Calculated properties

compound; theory; remark; adatom binding energy relative to the free atom (negative = bound) [eV]
a single Ta adatom on Ru(0001), with a full layer of H in fcc hollows; RPBE; "the same calculation in r2SCAN+rVV10 missed its lab check on metal adatoms; the adatom is metastable, as it's lower once it enters or rearranges the surface"; -5.136
a single Ru adatom on one layer of pseudomorphic Ag on Mo(110); DFT (PBEsol); "the same calculation in r2SCAN+rVV10 missed its lab check on metal adatoms; the clean slab's structure differs between functionals; the added element's arrangement is assumed"; -3.549
one Cu adatom on Cu(100) with substitutional Mg at x = 0.25 in the first atomic layer; r²SCAN+rVV10; "this method missed its lab check on metal adatoms; the adatom is metastable, as it's lower once it enters or rearranges the surface; the added element's arrangement is assumed"; -3.338